Computed values

formula	space group	case	theory	remark	result
InGaZnO4 in the amorphous phase	-	O atom (bonded to 1 In, 1 Ga and 2 Zn; 2.65 Å from the defect) at an O vacancy with one H 4.2 Å away (charge -1; as H on metal; the missing O was bonded to 2 In, 1 Ga and 1 Zn; the metals nearest to the vacant site are In at 1.6 Å, In at 2.0 Å, Zn at 2.2 Å, Ga at 3.3 Å and Ga at 3.4 Å)	r2SCAN	not checked against measurements; a learned potential made the glass; metals trap two of the electrons, and in HSE06 such forms are almost never as stable as charge +1; without the cell's charged background, about 0.2 eV higher per unit of positive charge; with the core hole its sign may differ	initial-state oxygen 1s core-electron binding energy minus its mean value in the film without defects -0.02 eV; initial-state contribution to the O 1s binding energy shift, referenced to the same atom with no defect present 0.16 eV
hydroxyl-terminated beta-Ga2O3 (010) surface carrying 5.8 OH/nm² at terminal sites and 5.8 OH/nm² at bridging sites	-	C atom (in C9H21O3Ti; bonded to H, O and 2 C; C-O 1.41 Å, C-C 1.52 Å) of the adsorbed product of the step O-H* + Ti(OiPr)4 → O-Ti(OiPr)3* + iPrOH, surface coverage 0.73 nm⁻²	HSE06 ΔSCF on r²SCAN+rVV10 geometries	its lab check passed, but had no case like this; the product may have lower forms	C 1s core-level binding energy (CLBE, from the surface's pre-adsorption vacuum level, aligned to one measured peak) 292.07 eV
h-boron nitride	P63/mmc	(Mg_B + N_B) complex, at the measured lattice, charge +2, spin 1/2, about C1 symmetry, nucleus: N with 3 B at 1.43 to 1.45 Å, 2.4 Å from the atom with the most spin	HSE06	-	Np↑ − Np↓ in the atom's PAW sphere 0.034 electrons
polar orthorhombic (Pca21) HfO2 with Tb on 6.25% of the cation sites and compensating vacancies on 1.56% of the O sites	-	stress-free, one quasi-random Hf30Tb2O63 cell, uniform polarization reversal with the polar and spacer layers swapping roles	PBEsol	not checked against measurements; another path to the same state is lower	polarisation switching barrier 91.1 meV per formula unit
monolayer of PbSe isostructural with SnS	-	with the ferroelectric distortion removed, ferroelectric-phase lattice kept	PBEsol	not checked against measurements; it has no polar well	relative energy E_rel with the polar configuration as reference 0.00 meV per 4-atom cell
vanadium in place of an tungsten atom in amorphous W4N	-	mean of the per-site values	PBEsol on r²SCAN geometries	not checked against measurements; a learned potential made the glass; sites were chosen for an easy hop of the host's atom	barrier to jump into a neighbouring W vacancy 0.55 eV
hydroxylated MgO (111) facet (initially 13.1 bridging OH/nm²) at a surface uptake of 4.4 HCl/nm²	-	reaction HCl(g) → HCl(surface, split or whole), 0.92 nm² slab cell	HSE06//r²SCAN+rVV10	not checked against measurements; a rebuilt layer, which a real surface needn't reach	integral reaction energy at this coverage, averaged from zero coverage -0.66 eV; incremental reaction energy, averaged from 2.2 per nm² up to this coverage -0.59 eV
wurtzite gallium nitride	-	(S_N + V_Ga) complex, charge -1, spin 1/2, about C1 symmetry, nucleus: Ga with 4 N at 1.93 to 1.95 Å, 1.93 Å from the atom with the most spin	HSE06	the isotropic part lacks core polarization	⁶⁹Ga isotropic hyperfine coupling -104 MHz; Ga-69 dipolar hyperfine constant A_dip (A∥ = A_iso + 2A_dip) 1.15 MHz
a bilayer of α-In2Se3-type In2Te3 (fourfold side down) midway between AbBcA BaAcB and AbBcA CbBaC stacking	-	sites lettered from the bottom, anions in capitals	rev-vdW-DF2	not checked against measurements; rough, as the gap is nearly or fully closed; a layer's own planes slip at some shifts, so it may keep its form only by symmetry	Δφ (electrostatic potential in vacuum, above minus below) -1360.5 mV
β-Si3N4 (0001) with surface densities of 6.0 nm⁻² for NH2 and 6.0 nm⁻² for NH	-	C atom (in a molecule with no bond to the surface; bonded to H and 2 C) of intact adsorbed 2,2,6,6-tetramethyl-3,5-heptanedione (enol), surface coverage 0.67 nm⁻²	r²SCAN on r²SCAN+rVV10 geometries	-	Bader charge on C in the ground state 0.05 e; QTAIM charge of C in the presence of the core hole, including the hole's charge -1.28 e; Bader electrons gained by the adsorbate upon core-hole creation (overestimates the charge transfer) 0.06
zinc-blende CdTe	F-43m	Mo on Cd's site, net spin 2 μB at charge +2 and 3 μB at charge +1	HSE06	such values missed their lab check	lattice relaxation energy in charge state +2, starting from the relaxed structure of charge state +1 0.36 eV; SHR in charge state +2, from the geometry of charge state +1 42; effective phonon energy ħΩ in charge state +2, along the +2/+1 configuration coordinate 8 meV; lattice relaxation energy in charge state +1, starting from the relaxed structure of charge state +2 0.37 eV; SHR in charge state +1, from the geometry of charge state +2 40; effective phonon energy ħΩ in charge state +1, along the +2/+1 configuration coordinate 9 meV
amorphous SiO2 with 4.1 OH/nm²	-	band of the O-H stretch of hydrogen-bonded OH bonded to Si (the 3rd highest in wavenumber of 3 such; one mode per cell) at the reacting site after the step O-H* + SiMe3(OMe) → O-SiMe2(OMe)* + CH4, 1.5 nm² per periodic cell	rev-vdW-DF2	one small patch, and a learned potential made the glass; the product may have lower forms	average length of the stretching bonds 1.005 Å
HfO2(-111) (monoclinic, hydroxylated, 2.3 terminal OH nm⁻² + 2.3 bridging OH nm⁻²)	-	C atom (in C12H30N4W; bonded to 3 H and N; C-N 1.48 Å) of reacted W(NtBu)2(NMe2)2 (turned into C12H31N4OW (with OH from the slab, on Hf and O)), surface coverage 0.57 nm⁻²	r²SCAN ΔSCF on r²SCAN+rVV10 geometries	its lab check passed, but had no case like this; other products may be lower	C 1s core-level binding energy (CLBE, from the surface's pre-adsorption vacuum level, aligned to one measured peak) 289.61 eV
a shorted capacitor of polar (Pca21) Hf0.5Zr0.5O2 (001) between RuAl(110) electrodes	-	8 cation planes thick, ordered alloy, CsCl-type RuAl strained to fit the film, abrupt single-domain model, polarization counted from cubic fluorite, with 1 O added for each outermost cation at its top interface	r²SCAN+rVV10	not checked against measurements; an electrode reconstructed	difference in electron barrier height averaged over both contacts (upward minus downward polarisation) -0.15 eV; Eup − E_down per unit area -0.29 J/m2; voltage on the top electrode that equalizes the depths of the two ferroelectric wells, to first order 0.26 V
near-interface Al-Sn bond in amorphous Al2O3/SnO(001)	-	0.7 Å into the SnO from interface 1, total charge 0, reaction: Al-Sn + HCl → Al-Cl + H-Sn	HISS	one path at one site in one model; not checked against measurements	activation energy of the forward reaction 1.26 eV; activation energy for the reverse reaction, Ea,r 0.84 eV; EFS − EIS 0.42 eV
reactant complex for gas-phase abstraction from WOF4 by SiH3 to give WOF3 and SiH3F	-	spin multiplicity 2	ωB97X-D3(BJ)	-	W-F internuclear distance for the bond broken in going from reactants to products 1.86 Å; Mayer bond index of the W-F bond that the reaction cleaves 1.00; silicon–fluorine distance for the bond that the reaction forms 3.19 Å; bond order (Mayer) of the Si–F bond formed on going from reactants to products 0.00
B3-type Al0.67Sc0.33N with cation-site occupancies of 8.33% Ca and 8.33% Si	-	0 GPa, Al24Sc16Si4Ca4N48 quasirandom supercell, single configuration	r2SCAN	not checked against measurements	ΔE vs. wurtzite (B4) 87.3 meV per formula unit
a shorted capacitor of polar (Pca21) Hf0.5Zr0.5O2 (111) between Ru(0001) electrodes	-	6 cation planes thick, ordered alloy, hcp Ru strained to fit the film, abrupt single-domain model, polarization counted from cubic fluorite, polarized from bottom to top, with one added O atom just under cation plane 3 from the bottom (by its place in the cubic fluorite), one per 45 Å², neutral cell, planes counted from the interface that the polarization points away from	r²SCAN+rVV10	not checked against measurements; the defect may be spread over several sites	local band energy relative to EF in cation plane 1, with the defect minus without 0.22 eV; local band energy relative to EF in cation plane 2, with the defect minus without 0.39 eV; local band energy relative to EF in cation plane 3, with the defect minus without 0.31 eV; local band energy relative to EF in cation plane 4, with the defect minus without 0.19 eV; local band energy relative to EF in cation plane 5, with the defect minus without 0.12 eV; local band energy relative to EF in cation plane 6, with the defect minus without 0.04 eV
CuCl(110)	-	ligand transfer Cl* + Hhfac → hfac* + HCl, which hands hfac to a top Cu atom (originally bonded to 3 Cl), 1.60 nm² cell	r²SCAN+rVV10	the product has a lower form; the whole slab distorted, so it may not be the real surface	d(O–Cu) of the new bond in the product 2.07 Å
Zn adatom on free-standing 1L 1H-MoTe2 with one V_Mo point defect	-	-	HSE06+rVV10 on r²SCAN+rVV10 geometries	the same calculation in r2SCAN+rVV10 missed its lab check	Eb at the lowest-energy site, relative to the free atom (positive = bound) 2.54 eV; penetration transition-state energy vs. free atom -0.20 eV; energy at the most stable site relative to an adatom on the pristine sheet -2.28 eV; relative energy of the pass-through transition state (zero: adatom on pristine sheet) 0.05 eV
the reactant complex of the gas-phase protolysis Ta(NH2)Br4 + NH3 → Ta(NH2)2Br3 + HBr	-	singlet	ωB97X-D3(BJ)	-	hydrogen–bromine distance for the bond that the reaction forms 2.80 Å; bond order (Mayer) of the H–Br bond formed on going from reactants to products 0.00
tetragonal niobium trialuminide	I4/mmm	Ga_Nb	PBEsol on r²SCAN geometries	not checked against measurements	Ga impurity formation energy, referenced to bulk Ga and bulk Nb 3.25 eV
elementary step Mo(PF3)2* → Mo(PF3)* + PF3* on the Mo/N termination of β-Mo2N(001)	-	-	r²SCAN+rVV10//rev-vdW-DF2	this method puts whole depositions too far uphill	reaction energy E_rxn, non-interacting separate adsorbates 0.55 eV
magnesium and tantalum co-doped o-Hf0.5Zr0.5O2 (Pbcn), dopant contents 6.25% Mg and 12.5% Ta of cation sites	-	0 GPa, Hf13Zr13Ta4Mg2O64 quasirandom supercell, single configuration	PBEsol	not checked against measurements	shortest lattice parameter of the pseudocubic cell 4.904 Å; pseudocubic lattice parameter bpc, with apc ≤ bpc ≤ cpc 5.180 Å; longest pseudocubic axis 5.686 Å